Computed values

## gas-phase reaction HN(CH3)2 → CH3NCH2 + H2
ωB97M-V//PBE0-D3(BJ) results
remark: not checked against measurements
Δ_rH(298 K): 102.9 kJ/mol

## the reaction AlH2F* → AlH2* + F* on Al-terminated Al3Ta(110)
optB88-vdW//rev-vdW-DF2 results
remark: this method puts whole depositions too far uphill
energy change of the surface reaction, each species adsorbed on its own: 0.66 eV

## Ru(0001) (clean surface), reaction AlMe2(OiPr) → AlMe(OiPr)* + Me* (AlMe2(OiPr) = isopropoxodimethylaluminium) at a full inhibitor layer of butanethiol (bound by BuSH → C4H9S* + ½ H2; 5.7 per nm²), less one molecule per cell,, 1.57 nm² slab cell, gas phase at 10 Pa
transition-state theory on optB88-vdW//r2SCAN+rVV10 results
remark: not checked against measurements; from a constrained structure, not a true saddle; the top may be a constrained point on the way into the layer; with estimated vibrations
E_a(from adsorbed state, 250 °C) in the Arrhenius rate law: 0.29 eV
log10 of the first-order rate constant for reaction of the adsorbed species, in s⁻¹, at 250 °C: 9.3
common logarithm of the rate coefficient for the reverse process (per second) at 250 °C: 6.2
log10 of the site-normalized forward reaction rate in s⁻¹ at 250 °C, treating the reaction as irreversible: 2.3

## a-Al2O3 between two TaN(001) contacts (4.8 extra O/nm²), O atom (bonded to 4 Al at 1.82 to 1.96 Å; 4.3 Å into the amorphous Al2O3 from the electrode's outer plane) in a stack
r2SCAN ΔSCF results
remark: atoms' shifts narrowly missed their lab check; one small model of the interface; the stack has a lower, rebuilt form; the shift's zero is unsure by a few tenths of an eV
O 1s XPS chemical shift referenced to the average binding energy of amorphous Al2O3 sites 3 to 5.5 Å from the metal: -0.09 eV

## attack of OH⁻ on Si(OH)3-CH2SiH3 (a cluster representing SiC or SiCO) with Si–C cleavage in water, 2 added explicit waters, c(etchant) = 1 mol/L, along the associative path
ωB97M-V/C-PCM//B3LYP-D4 results
remark: this method missed its lab check
G(reactant complex) − G(separated reactants) at 25 °C: -20.9 kJ/mol
ΔG_TS1 relative to the sum of the isolated reactants (Si–O bond making, T = 25 °C): 28.0 kJ/mol
ΔG(INT) vs. separated reactants (adduct, 25 °C): 11.2 kJ/mol
ΔG of TS2 vs. separated reactants (Si–C cleavage + H transfer, 25 °C): 65.5 kJ/mol
Gibbs free energy of the product complex relative to the separated reactants at 25 °C: -94.3 kJ/mol

## free-standing (100) slab of polar orthorhombic (Pca21) ZrO2 with 6 cation layers, polarization along c, NH3 adsorbed on both sides, 1 per side per 26 Å² surface cell
one-shot HSE06 on r2SCAN+rVV10 orbitals and geometries results
remark: not checked against measurements
γ_surf (mean of both faces, relative to the crystal and free NH3 at 0 K): 0.82 J/m2
excess energy over the bulk monoclinic (P21/c) polymorph and free NH3 molecules at 0 K: 281.0 meV per cation
parent-crystal ΔE vs. bulk monoclinic (P21/c): 62.4 meV per cation
ΔE_ads per NH3 vs. the bare slab (exothermic if negative): -0.893 eV

## amorphous Si3N4 with 4.3 NH2 and 4.3 NH per nm², butyl(dimethylamino)dimethylsilane adsorbed, 2.33 nm² cell
HSE06-D3(BJ)//r2SCAN+rVV10 results
remark: not checked against measurements; one patch of a glass that a learned potential made; the slab has a lower form
energy of molecular adsorption, with negative values meaning bound: -0.92 eV

## Nb (Im-3m), Hf on Nb's site at the top of the slip by 1/2[1-11] on (110)
RPBE on r2SCAN geometries results
remark: not checked against measurements
ΔE_seg (site adjacent to the fault plane, nearest position, negative = segregation favored): -0.183 eV

## amorphous oxide with a metal composition of In:Ga:Zn = 1:2:1, O atom (neighbours Ga at 1.85 Å (which has 4 O), Zn at 1.94 Å (4 O), In at 2.21 Å (6 O); H at 2.11 Å; 2.11 Å from the defect) at interstitial H (charge 0; as H on metal; nearest metals Zn at 1.8 Å, Ga at 2.2 Å, In at 3.2 Å, In at 3.3 Å and Ga at 3.3 Å)
LAK on r2SCAN geometries results
remark: a learned potential made the glass; the structure isn't a minimum in HSE06; this form is never the stable one in HSE06
spin-up minus spin-down s-electron count in the atomic PAW sphere: 0.010 electrons
l = 1 projected spin population in the atom's PAW augmentation sphere: 0.195 electrons

## subsurface interstitial O under the Ni-terminated δ-Ni2Si(100) surface, axes b < a < c, the most weakly bound atom of an adsorbed layer of 9.6 O atoms/nm² (5 per cell), with the others left on the surface, most stable site up to 2.15 Å deep
rev-vdW-DF2 results
remark: a host atom moved far off its site; metastable, as a structure with a displaced host atom lies lower
O vibrational frequency (lowest of three modes, frozen lattice): 261 cm^-1
vibrational wavenumber of O in the frozen host (intermediate mode of three): 472 cm^-1
vibrational wavenumber of O in the frozen host (highest of its three modes): 651 cm^-1

## gas-phase reaction TiBr(NMe2)3 → TiBr(NMe2)2 + NMe2
ωB97M(2)//PBE0-D3(BJ) results
remark: not checked against measurements
bond dissociation enthalpy, ΔH_298: 348.4 kJ/mol

## adsorbed PF3 on Si-terminated Mo3Si(110)
rev-vdW-DF2 results
nearest surface Mo distance from adsorbate P: 2.37 Å
internal F-P bond length of the adsorbate: 1.58 Å